Calculated properties

Q: What does r2SCAN-L give for B1 scandium monoselenide (+1.5% equibiaxial strain in (110))?
A: The theoretical band gap Eg is 0.00 eV.

Task: estimate the PET-MAD-S 1.6 (machine-learned potential) result for Rb2As2Cl3F5 in P1, No. 1.
Answer: bulk modulus B0 11 GPa

Task: estimate the PET-OMAD-S (machine-learned potential) result for CN in Pnnm (-0.5% biaxial strain in the (010) plane).
Answer: volume per atom 6.1 Å^3/atom

Task: estimate the DFT (PBEsol) result for Nb2N in P63/mmc.
Answer: E_form -0.77 eV/atom
Experimentally, Nb2N (hexagonal, P63/mmc) has a formation enthalpy of -253.3 kJ/mol.

Q: What does DFT (PBEsol) give for Ta2NbHfN4 in Pmm2, No. 25?
A: The E_form is -1.37 eV/atom.

Task: estimate the DFT (PBEsol) result for defect chalcopyrite CdAl2Te4.
Answer: volume per atom 31.7 Å^3/atom

Q: What does GAM give for CuHg2GaTe4 in I-4?
A: The E_form is -0.14 eV/atom.

Q: What does HSE12 give for K3ScCl6 in R-3 (+2.4% uniaxial strain along [0001], other dimensions held)?
A: The theoretical band gap Eg is 6.35 eV.

Task: estimate the DFT (PBEsol) result for CaCdCu4O6 in Pmm2, No. 25 (biaxially strained by +3% in the (100) plane, cell otherwise fixed).
Answer: lowest zone-center optical phonon frequency (negative if imaginary) 70.98 1/cm

Task: estimate the MS-PBEl result for YHBr2 in P6_3/mmc, No. 194.
Answer: theoretical band gap Eg 4.01 eV

Task: estimate the DFT (r2SCAN) result for BeAg2SiS4 in I-4, No. 82.
Answer: total (electronic + ionic) dielectric constant 8.4

Q: What does DFT-LDA give for RuCo2Ag in P3m1 (remark: doubtful: it includes the strain energy of another functional's geometry)?
A: The E_form is 0.35 eV/atom.

Q: What does r2SCAN+rVV10 give for Bi2STeSe in P2/m?
A: The volume per atom is 30.0 Å^3/atom.

Task: estimate the hybrid DFT (HSE06) result for AgLaSn in P6_3/mmc, No. 194.
Answer: E_form -0.74 eV/atom

Q: What does DFT (PBEsol) give for NiTi martensite (uniaxial strain ∥ [100]: -1%) (remark: without LO-TO splitting)?
A: The highest Γ-point phonon frequency is 253 1/cm.

Task: estimate the PET-OMat-S (machine-learned potential) result for Ti2Nb3CN4 in P-6m2, No. 187 (remark: without LO-TO splitting).
Answer: highest Γ-point phonon frequency 644 1/cm

Task: estimate the DFT (r2SCAN) result for PtNiAgAl3 in P4mm, No. 99.
Answer: volume per atom 14.1 Å^3/atom

Q: What does DFT (PBEsol) give for L12 VRh3 (uniaxial strain ∥ [001]: -2.4%) (remark: without LO-TO splitting)?
A: The highest Γ-point phonon frequency is 245 1/cm.

Task: estimate the PET-OMat-S (machine-learned potential) result for InGa5P3As3 in P3m1, No. 156.
Answer: E_form -0.31 eV/atom

Task: estimate the SevenNet-l3i5 (machine-learned potential) result for TaNiCu4 in F-43m, No. 216 (keeping the TaPtCu4 lattice).
Answer: lowest zone-center optical phonon frequency (negative if imaginary) 44.33 1/cm

Task: estimate the PET-OMAD-S (machine-learned potential) result for Rb2AuCuS2 in C2/m, No. 12.
Answer: lowest zone-center optical phonon frequency (negative if imaginary) 43.51 1/cm

Q: What does DFT (r2SCAN) give for tribasic sodium phosphate (Na3PO4) in I-42m, No. 121?
A: The crystallographic density Dx is 2.522 g/cm³, the avg. NN distance rNN is 1.827 Å, the a is 4.900 Å, the c-axis lattice parameter is 8.993 Å and the mean distance d_avg of the 4 nearest atoms from the Na site is 2.289 Å.

Task: estimate the DFT (r2SCAN) result for TlInS in Cmcm, No. 63 (-2.4% equibiaxial strain in (001)) (remark: without LO-TO splitting).
Answer: highest Γ-point phonon frequency 224 1/cm

Q: What does optB86b-vdW give for In3NAsSb in P3m1, No. 156?
A: The density of states within about 0.2 eV of the Fermi energy is 0.177 states/eV per atom.

Task: estimate the v2-sregTM result for Sn2Si2CGe3 in Amm2 (-3% uniaxial strain along [001]) (remark: doubtful: the k-mesh, or the interpolation on it, may be too coarse).
Answer: density of states within about 0.2 eV of the Fermi energy 0.143 states/eV per atom

Task: estimate the WC result for ZrSi4C5 in I-4, No. 82 (keeping the TiSi4C5 lattice).
Answer: theoretical band gap Eg 1.74 eV

Q: What does DSH give for Na3LiB2F10 in C2/m?
A: The theoretical band gap Eg is 14.13 eV.

Task: estimate the DFT-LDA result for AlB3As4 in R3m (at 4 GPa).
Answer: density of states within about 0.2 eV of the Fermi energy 0.095 states/eV per atom

Task: estimate the DFT (r2SCAN) result for Hf2Ge in I4/mcm, No. 140 (-1% equibiaxial strain in (001)).
Answer: out-of-plane strain ε⊥ for the (001) orientation 0.521 %

Task: estimate the DFT (PBEsol) result for CsRbLi2Zn2S4 in C2, No. 5.
Answer: isotropic aggregate VP 3.923 km s⁻¹, speed of sound (shear waves, polycrystal) 2.021 km s⁻¹ and Debye temperature from elastic constants 239.4 K

Task: estimate the DFT (r2SCAN) result for ordered HfSe1.5Te0.5 in P3m1, No. 156 (-2.25% [1-100] uniaxial strain, lateral dimensions fixed).
Answer: density of states within about 0.2 eV of the Fermi energy 0.156 states/eV per atom

Q: What does DFT (r2SCAN) give for CaCu2SiAs in I4mm?
A: The crystallographic density Dx is 5.370 g/cm³, the avg. NN distance rNN is 2.510 Å, the a is 4.055 Å, the c-axis lattice parameter is 10.16 Å and the mean distance d_avg of the 4 nearest atoms from the Cu site is 2.432 Å.